Computed values

InGaZnO4 (#10), vacancy–vacancy defect pair (VZn–VZn), Ga and Zn ordered in rows, charge -1, spin 1/2, about C1 symmetry, nucleus: In with 6 O at 2.08 to 2.27 Å, 2.27 Å from the atom with the most spin | hybrid DFT (HSE06) (remark: the isotropic part lacks core polarization) | principal ¹¹⁵In hyperfine value (smallest in size): -42.9 MHz | principal ¹¹⁵In hyperfine value (middle in size): -49.5 MHz | principal ¹¹⁵In hyperfine value (largest in size): -49.9 MHz
the gas-phase reaction AsH2(nPr) → AsH + C3H8 | PBE0-D3(BJ) (remark: not checked against measurements) | reaction enthalpy at 298 K: 127.2 kJ/mol | reaction entropy at 298 K and 1 bar: 143 J/(mol K)
a Si dangling bond (backed by three C) near the interface of SiO2 on the polar faces of 4H-SiC, 0.8 Å into the 4H-SiC from interface 1, the Si face, (0001), of 4H-SiC against SiO2, total charge 0, reaction: Si• + H2 → Si-H + H | DFT (r2SCAN) (remark: one path at one site in one model; the released atom ends up bonded, not free; the same calculation in HSE06 missed its lab check) | forward barrier: 0.87 eV | reverse barrier: 2.08 eV | reaction energy (final less initial state): -1.21 eV
gas-phase oxidative addition of SiH2Cl2 to IrCl(CO)2 to form IrH(SiHCl2)Cl(CO)2 | collision theory for hard spheres 5 Å across (remark: not checked against measurements; no saddle was found, and the real rate may be far lower; may be far slower at low pressure; a second search found a slower path, over a saddle) | log10 of an upper bound on the rate constant in cm³ molecule⁻¹ s⁻¹ (100 °C, high-pressure limit): -9.6 | log10 of an upper bound on the rate constant in cm³ molecule⁻¹ s⁻¹ (200 °C, high-pressure limit): -9.5 | log10 of an upper bound on the rate constant in cm³ molecule⁻¹ s⁻¹ (300 °C, high-pressure limit): -9.5 | log10 of an upper bound on the rate constant in cm³ molecule⁻¹ s⁻¹ (400 °C, high-pressure limit): -9.5
RuAl (#221), isolated [100] nanowire with a diameter of 1.47 nm, made, 38 atoms/cell, cell formula Al19Ru19 | DFT (r2SCAN) | share of the bulk's bonds lost in the ideal cut (bonds of up to 3.1 Å): 17 % | share of undercoordinated atoms in the ideal cut: 58 %
gas-phase ion-pair formation e⁻ + Ni(CO)3(PMe3) → Ni(CO)3⁻ + PMe3⁺ + e⁻ | PBE0-D3(BJ)//ωB97X-D3(BJ) (remark: not checked against measurements; the double hybrid and the other functionals disagree) | thermochemical threshold energy at 0 K: 7.83 eV
gas-phase dissociative electron attachment e⁻ + CaMe2 → CaMe⁻ + CH3 | B2GP-PLYP-D3(BJ)//ωB97X-D3(BJ) (remark: not checked against measurements) | thermochemical threshold energy at 0 K: 1.17 eV
gaseous WF3Cl, name: chlorotrifluorotungsten | r2SCAN-D4//ωB97X-D3(BJ) (remark: a ground state's spin is unsure) | electronic energy of the triplet relative to the singlet: 0.19 eV
surface reaction SiICH2CHCH2* → SiCH2CHCH2* + I* on the Ni-terminated δ-Ni2Si(100) surface (axes b < a < c) | RPBE//rev-vdW-DF2 | activation barrier from the adsorbed reactant: 0.04 eV
tetragonal (P42/nmc) HfO2 with Al on 12.5% of the cation sites and Ta on 12.5% of the cation sites, stress-free, one quasi-random Hf24Al4Ta4O64 cell | DFT (PBEsol) (remark: the same calculation in r2SCAN+rVV10 missed its lab check; the tetragonal cell is distorted, and is tetragonal only on average) | mean static permittivity (at fixed strain): 25.4 | lowest principal static permittivity (at fixed strain): 17.3 | middle principal static permittivity (at fixed strain): 24.3 | highest principal static permittivity (at fixed strain): 34.5
amorphous In-Ga-Zn oxide (In:Ga:Zn = 1:3:6), O atom (bonded to 1 In, 1 Ga and 2 Zn at 1.88 to 2.25 Å), defect-free, quenched sample 2 | HSE06 on r2SCAN geometries (remark: such values missed their lab check; a learned potential made the glass) | quadrupole coupling C_Q of ¹⁷O: -2.36 MHz
the aqueous cleavage of the Si-O bond of Si(OH)3-OZr(OH)3 (a cluster model of a silicate of Zr) by HF, 3 further explicit waters, etchant at 1 mol/L, associative path | LC-ωPBE-D3(BJ)/SMD//B3LYP-D4 (remark: this method missed its lab check; includes the metal's uptake of water; the metal may hold too few waters; forms with a further bridge, which can be much lower, were left out) | Gibbs energy of the reactant complex relative to the separated reactants (25 °C): -50.4 kJ/mol | Gibbs energy of the first transition state relative to the separated reactants (Si-F forms and H transfer, 25 °C): 16.9 kJ/mol | Gibbs energy of the intermediate relative to the separated reactants (adduct, 25 °C): -26.1 kJ/mol | Gibbs energy of the second transition state relative to the separated reactants (Si-O breaks, 25 °C): -2.2 kJ/mol | Gibbs energy of the product complex relative to the separated reactants (25 °C): -22.2 kJ/mol
amorphous Al2O3 surface with an OH density of 7.2 nm⁻², MoCl5 adsorbed on a full inhibitor layer of HCOOH (bound by HCOOH + OH* → CHO2* + H2O; 4.5 per nm²), in-plane cell area 1.11 nm² | HSE06-D3(BJ)//r2SCAN+rVV10 (remark: not checked against measurements; one patch of a glass that a learned potential made; the slab has a lower form) | molecular adsorption energy (negative if bound): -1.48 eV
(101) surface of α-cristobalite SiO2 with 4.9 Q³ silanols/nm², band of the O-H stretch of weakly hydrogen-bonded OH bonded to Hf and Si (one mode per cell) at the reacting site after the step Hf-O-H* + HfCl4 → Hf-O-HfCl3* + HCl (earlier: HfCl4 binds at O-H and loses Cl as HCl, then H2O replaces the grafted group's Cl with OH, releasing HCl (three times)), 1.6 nm² per periodic cell | r2SCAN+rVV10 (remark: not checked against measurements; the product may have lower forms) | infrared intensity (per cell, field normal to the surface): 20 km/mol
one Nb atom on free-standing monolayer h-BN with a single N vacancy | r2SCAN+rVV10 (remark: this method missed its lab check; a lower state that displaces an atom of the sheet isn't counted) | binding energy (at its deepest site, against the free atom, positive if bound): 3.82 eV | energy relative to bulk Nb (at its deepest site): 2.94 eV | energy relative to an adatom on the pristine sheet (at its deepest site): -2.90 eV
interstitial O2 molecule in a-InGaZnO of composition In:Ga:Zn = 1:3:2, at a site beside a void where it rests at charge 0 as a triplet O2 molecule, with O bonded to In at 2.39 Å, and O bonded to Zn at 2.41 Å, Fermi level at the conduction band minimum, against O2 gas | DFT (r2SCAN) (remark: a learned potential made the glass; not checked against measurements, and a related check on crystals missed; without dispersion; one site in one model) | formation energy (charge 0): 1.14 eV | formation energy (charge -1): 0.25 eV | formation energy (charge -2): -0.45 eV
amorphous SiBCN with 8% H (modelled as Si28B24N54C8H10), reaction B-N + NH3 → B-NH2 + H-N of one molecule with one B-N bond, at one 1.44 Å bond picked as typical, with the attacked B bonded to 2 N and 1 C, and the leaving N to 2 B and 1 Si at angles of 98° and 129° to the bond | rev-vdW-DF2 on r2SCAN+rVV10 geometries (remark: the same calculation in r2SCAN+rVV10 missed its lab check on reaction energies; the glass is a bond-switching model; this glass's gap and easiest reactions may be those of defects; the attacked bond doesn't fully break) | reaction energy (from the free gas and the empty glass, negative if favourable): -0.36 eV
Mo substituting for Si at the (011) twin boundary in C54 TiSi2, coverage of 0.88 solute atoms per nm², with c the longest axis and a the shortest | PBEsol + Landauer transport (remark: the same calculation in r2SCAN missed its lab check on pure metals' clean boundaries; may not be converged) | specific resistance added to the clean boundary's: 0.277 fΩ m² | specific resistance: 1.06 fΩ m² | mean electron reflection probability: 39.3 % | Landauer conductance per area: 0.3709 ×10¹⁵ S/m²
V_O in amorphous In-Ga-Zn-O (In:Ga:Zn = 5:1:3 at. ratio), realization no. 6 of the 168-atom cell | DFT (r2SCAN) (remark: a learned potential made the glass; not checked against measurements) | long-range migration barrier from the deepest site (charge +2): 1.15 eV
As–Re pair (neutral atoms, isolated), lowest electronic state found, relative to the separated-atom limit | scalar-relativistic LDA (remark: not checked against measurements) | interaction energy (0.35 Å apart): 8487.6 eV | interaction energy (0.4 Å apart): 5776.7 eV | interaction energy (0.45 Å apart): 4066.1 eV | interaction energy (0.5 Å apart): 2918.5 eV | interaction energy (0.6 Å apart): 1524.7 eV | interaction energy (0.7 Å apart): 838.4 eV
anatase TiO2 (#141), diffusion of interstitial Ge, path: the lowest for long-range travel, charge +4 | DFT (r2SCAN) (remark: not checked against measurements) | migration barrier: 1.34 eV | migration volume (positive if pressure raises the barrier): -1.2 Å³ | slope of the migration barrier with tensile biaxial strain in the (001) plane: -9 meV/% | slope of the migration barrier with tensile strain under uniaxial stress along [100] (minimum over orientations): -44 meV/% | slope of the migration barrier with tensile strain under uniaxial stress along [100] (maximum over orientations): 36 meV/%
Cl substituting for Al at the metastable form of the coincidence interface of NiAl(110) with N-terminated wurtzite AlN(000-1), one solute atom per 0.93 nm², matched at 8:11 surface cells, rotated by 12.4°, AlN strained by 3.7% and -2.7% | DFT (r2SCAN) (remark: not checked against measurements; an idealized interface, with no sites tried inside the AlN; the clean interface may be only metastable; the conductor would break within itself first; the fracture surfaces are metastable) | free-surface segregation energy from a substitutional site in bulk NiAl (negative if bound) (solute on the NiAl fracture surface): -5.70 eV
HfO2-covered Si(001), Hf atom (bonded to 5 O at 1.99 to 2.22 Å; 2.0 Å from the defect's centre; 2.6 Å into the amorphous HfO2 from the interface) at an O vacancy (charge +1; spin moment 1 μB; 0.9 Å into the amorphous HfO2 from the interface) in a stack | HSE06 ΔSCF (remark: atoms' shifts narrowly missed their lab check; one small model of the interface; the mean of any spin-split line; includes a move of the unpaired electrons, which photoemission may not show; the frozen core made Hf's shifts 21% too large in test molecules) | core-level Hf 4f binding-energy shift (relative to the same atom without the defect): 0.07 eV
polar orthorhombic (Pca21) ZrO2 with Ba on 6.25% of the cation sites and compensating vacancies on 3.12% of the O sites, (001) film at 0% biaxial strain, one quasi-random Zr30Ba2O62 cell, single domain, axis 1 the long one and 3 along the polarization as counted from fluorite | DFT (PBEsol) (remark: not checked against measurements) | elastic constant C44: 77 GPa | elastic constant C55: 70 GPa | elastic constant C66: 92 GPa